crystal  case  functional  remark  F 1s core-electron binding energy (CEBE) from E<sub>F</sub> on a scale anchored to one measured line [eV]
clean Ru(0001)  F atom (bonded to W; F-W 1.86 Å) of intact adsorbed WF6, adsorption density 0.99 nm⁻²  r²SCAN ΔSCF on r²SCAN+rVV10 geometries  its lab check passed, but had no case like this  683.85